## RhAuCu2 (space group P4/mmm)
PET-OMAD-S (machine-learned potential) results
bulk modulus: 176 GPa

## ordered Ba0.8Sr0.2Te (space group R-3m), neutral Sr_Ba (site 2 of 2), supercell size: 30 atoms
r2SCAN meta-GGA results
calculated widest gap near the Fermi level: 2.018 eV
calculated gap between filled and empty levels: 2.018 eV

## MnGaGe(100) surface (space group I4/mmm), 7.8 Å thick film
HSE06 hybrid DFT results
work function: 4.30 eV

## TlHCl2 (space group P21/m), isolated sheet, N = 3 layers
r²SCAN+rVV10 results
calculated band gap: 3.63 eV

## Ge2SbTeSe2 (space group Pm)
r2SCAN meta-GGA results
density of states within about 0.4 eV of the Fermi level: 0.205 states/eV per atom

## LaPd2GeSb (space group Cmme), Pb_Ge, 1 of 6 replaced
vdW-DF-C09 results
remark: doubtful: it includes the strain energy of another functional's geometry
substitution energy: 1.07 eV

## Fr2NaFeCl6 (space group Fm-3m), neutral Fe_i, supercell size: 30 atoms
r2SCAN meta-GGA results
net spin moment of the cell: 17 μB
largest spin moment on one atom: 3.900 μB

## MgZrPd2(110) surface (space group Fm-3m), 11.4 Å thick film
r2SCAN meta-GGA results
work function: 3.88 eV

## Cu8Sb, (110)-oriented slab, thickness ≈ 11 Å
HSE06 hybrid DFT results
density of states within about 0.2 eV of the Fermi level: 0.231 states/eV per atom

## cerium sulfide iodide (CeSI) (space group Pbca), (001) surface plane, 11.1 Å thick film
CHGNet 0.3.0 (machine-learned potential) results
surface energy: 0.39 J/m²

## SrSc2Te4 (space group P21/m), S substituting for Te (next to 3 Sc), 1 in 16
PBE0-1/3 results
calculated widest gap near the Fermi level: 1.932 eV
calculated gap between filled and empty levels: 1.932 eV

## Fe7Ga (space group I4/mmm)
PBEsol+DMFT results
largest lasting moment of a d shell in the paramagnet: 2.334 μB
largest instantaneous moment of a d shell: 2.622 μB